S (P3121) by PBE -> density 1.549 g/cm³, mean distance to the nearest neighbour 2.078 Å, lattice constant a 5.190 Å, lattice constant c 4.419 Å, mean distance from the S site to its 2 nearest neighbours 2.078 Å; vs experimental value: S (S8 molecular solid, Fddd): density 2.07 g/cm³ (298 K)
ZrMoO2 (P-6) by WC -> density of states within about 0.4 eV of the Fermi level 0.667 states/eV per atom
InGa3Al2N6 (Cm), -1% uniaxial strain along [100] by PBEsol -> hole mass (harmonic mean over directions) 0.589 m_e, energy relative to the unstrained cell 0.975 meV/atom, uniaxial stress, positive in tension -2.571 GPa
ZrW3Si4 (Pmm2) by PBE -> density of states within about 0.2 eV of the Fermi level 0.420 states/eV per atom
Ge2VSbTe5 (P3m1), +1.6% biaxial strain in the (0001) plane, other dimensions held by r2SCAN -> density of states within about 0.2 eV of the Fermi level 0.400 states/eV per atom, spin polarisation near the Fermi level 84.38 %, largest spin moment on one atom 2.331 μB
AuSb3 (P4/mmm), same cell size and shape as AuBi3 by rSCAN (remark: doubtful) -> density of states within about 0.2 eV of the Fermi level 0.488 states/eV per atom, mean Fermi velocity 10.19 10⁵ m/s
Ru2Co5Ni (P4/mmm), same cell size and shape as Fe2Co5Ni by PBEsol -> calculated band gap 0.00 eV
orthorhombic platinum monosilicide, at a pressure of 6 GPa by LDA -> density of states within about 0.2 eV of the Fermi level 0.223 states/eV per atom
SiO2 (Fddd), +3.6% uniaxial strain along [001], other dimensions held by PBEsol -> mean distance to the nearest neighbour 1.630 Å, shortest distance from O to its first shell of neighbours 1.627 Å, longest distance from O to its first shell of neighbours 1.636 Å
SnGeS2Se2, sheet by PBEsol -> calculated smallest direct gap 0.358 eV
BiSbTe3, sheet by HSEsol (remark: doubtful) -> electron affinity 4.38 eV
B2 LiMg, at a pressure of 3 GPa by PBE -> volume 18.4 Å³/atom